Computed values

r2SCAN+U run on FeZrO4 (P1) finished: net magnetic moment = 0.0 μB per atom
DFT-r2SCAN run on HoGaAl (Cmcm), nonmagnetic calculation finished: volume = 20 Å³ per atom
r2SCAN+rVV10 run on Ti2SiS5 (P1) finished: formation energy = -1.3 eV per atom
DFT-r2SCAN run on Mo3BN5 (P1) finished: net magnetic moment = 0.0 μB per atom
DFT-r2SCAN run on CuVN2 (I-42d) finished: net magnetic moment = 0.0 μB per atom
r2SCAN+U run on BaCo2GeO6 (Cmcm) finished: formation energy = -1.9 eV per atom
DFT-r2SCAN run on KCo3Ru4O12 (Im-3) finished: density = 6.60 g/cm³, energy above competing phases = 53 meV/atom, cohesive energy = 4.96 eV/atom, states at Fermi level = 0.19 per eV per atom
DFT-r2SCAN run on Sc16RuGa6Al9 (I4/mmm) finished: calculated band gap = 0.0 eV
DFT-HSE06 run on AgTiF6 (P4/m) finished: calculated least direct gap = 2.92 eV
PBEsol+DMFT at 600 K with a fixed double counting, paramagnetic run on tau-MnAl finished: paramagnet's gap by DMFT = 0.0 eV, largest instantaneous local moment along one axis by DMFT = 2.99 μB, paramagnet's largest lasting local moment along one axis by DMFT = 2.60 μB
DFT-r2SCAN run on MnCo3H (I4mm) finished: volume = 10 Å³ per atom
r2SCAN+rVV10 run on ThZr2S6 (P31m) finished: formation energy = -1.9 eV per atom
DFT-r2SCAN run on YThFe4B4 (P4/mmm) finished: formation energy = -0.3 eV per atom
DFT-r2SCAN run on half-Heusler MgNiSb, (110) face, nonmagnetic calculation finished: work function = 4.3 eV
DFT-r2SCAN run on MgSiO3 (P-1) finished: formation energy = -2.9 eV per atom [experiment: MgSiO3 (I): formation enthalpy = -1548.9 kJ/mol, or -3.2107 eV/atom (298.15 K, HF solution calorimetry)]
r2SCAN+U run on Co2O(PO4) (I41/amd) finished: formation energy = -1.8 eV per atom